crystal, system, functional, remark, result
a 5-atom Nb cluster on bare TiC(100), lowest flat-lying form, r²SCAN+rVV10, -, minimum Nb-Nb interatomic distance in the cluster 2.39 angstrom; nearest-neighbor distance to a surface C atom 2.03 angstrom; Σq_Bader over the cluster atoms 2.01 e; Hirshfeld-partitioned net spin moment on the supported cluster 1.5 μB; adhesion energy relative to the free cluster frozen in its supported geometry (positive = bound) 15.02 eV
amorphous InGaZnO_x (In/Ga/Zn molar ratio 1/4/1), "Ga atom (bonded to 5 O; 3.56 Å from the defect) at an O vacancy holding one H (charge +1; as H on metal; the missing O was bonded to 1 In and 2 Ga; nearest metals Ga at 2.1 Å, In at 2.5 Å, Ga at 2.6 Å, Ga at 3.2 Å and Ga at 3.4 Å)", r2SCAN, such values missed their lab check; a learned potential made the glass, ⁷¹Ga quadrupole coupling C_Q (eQV_zz/h) 13.6 MHz; EFG asymmetry parameter η 0.78
a 4-layer stack of GaSe in AbbA BccB CbbC AccA stacking, "sites lettered from the bottom, anions in capitals", rev-vdW-DF2 with spin-orbit coupling, not checked against measurements, layer 1 character of the conduction-band minimum (bottom layer = 1) 21 %; layer 2 character of the conduction-band minimum (bottom layer = 1) 29 %; layer 3 character of the conduction-band minimum (bottom layer = 1) 29 %; layer 4 character of the conduction-band minimum (bottom layer = 1) 21 %
bare Ru(0001), "gain peak (mostly the antisymmetric deformation of CH3 bonded to N) in the infrared difference spectrum (after less before, reacting groups only, field normal to the surface, 20 cm-1 line width) of the step Ti(NMe2)4 → Ti(NMe2)3* + NMe2*, 1.0 nm² cell", r²SCAN+rVV10, not checked against measurements; the product may have lower forms, IR intensity gained per cell (single-line equivalent at equal height) 5.0 km/mol
clean Ir(111) surface, "surface Ir atom (bonded to 9 Ir, and to Ti of the adsorbate; 0.1 Å above the adsorbate-free surface's top heavy atom) beside the adsorbed product of the step Ti(NMe2)4 → Ti(NMe2)3* + NMe2*, coverage 0.98 × 10¹⁴ cm⁻²", RPBE ΔSCF on r²SCAN+rVV10 geometries, "its lab check passed, but had no case like this; the product may have lower forms", "EB(Ir 4f7/2) (EF = 0, calibrated to one experimental line) 60.41 eV; ΔEB(Ir 4f7/2) relative to the substrate line -0.40 eV"
a-In-Ga-O (cation ratio In:Ga = 1:5), "O atom (bonded to 1 In and 2 Ga at 1.84 to 2.09 Å), quenched structure 6, no defects", LAK on r²SCAN geometries, such values missed their lab check; a learned potential made the glass, ¹⁷O QCC (C_Q) 5.44 MHz
lone platinum adatom on monolayer MoSe2, -, r²SCAN+rVV10, -, "shortest distance to an Se atom at the transition state of the lowest-barrier hop 2.39 angstrom; height h at the TS of the most favorable hop, above the top atom of the clean surface 1.62 angstrom; Bader charge at the transition state of the lowest-barrier hop -0.08 e; magnitude of the adatom's Hirshfeld spin moment at the transition state of the lowest-barrier hop 0.00 μB"
pristine (101) facet of anatase TiO2, "Cl atom (bonded to Cl) of intact adsorbed Cl2, coverage 0.86 × 10¹⁴ cm⁻²", r²SCAN on r²SCAN+rVV10 geometries, "less sure, as electrons probably drifted into a level that the hole pulls down", "Bader atomic charge q(Cl) in the core-hole final state, hole charge counted 0.41 e; extra electrons in the adsorbate's Bader volumes with the core hole relative to the ground state (overestimate of charge transfer) 0.44"